According to HSE06+BSE, orthorhombic-I hafnium dioxide has an index of refraction at 589 nm (excitons included) of 2.226. In experiments on HfO2 (phase not stated), the refractive index is 2.08 (at 480 nm).